Simulation summary

Compound & System & Theory & Remark & Smallest bond length d(O–Mo) [Å] & Largest bonded O–Mo distance [Å] & O–Hf(ads) bond length [Å] \\
\hline
Mo(110), with half a layer of O in threefold hollows (2×1) & surface O atom (bonded to 3 Mo, and to Hf of the adsorbate; 0.1 Å above the adsorbate-free surface's top heavy atom; one of 2 alike) beside intact adsorbed Hf(NEtMe)4, coverage 0.55 per nm² & r2SCAN+rVV10 & at best metastable, as a reacted form is lower & 2.06 & 2.12 & 2.22 \\